monoclinic MgCdZn2S4 in Pc, monoclinic by r2SCANh -> net magnetic moment μ 0.0 μB per atom
trigonal Rh3Sn2 in P-3m1, trigonal by DFT (r2SCAN) -> net magnetic moment μ 0.0 μB per atom
triclinic NaCa3MgFeSi4O14 in P1, triclinic by r2SCAN+U (remark: the magnetic order is undecided) -> net magnetic moment μ 0.2 μB per atom
cubic K2NaMoF6 in Fm-3m, cubic by r2SCAN+U (remark: the magnetic order is undecided) -> net magnetic moment μ 0.3 μB per atom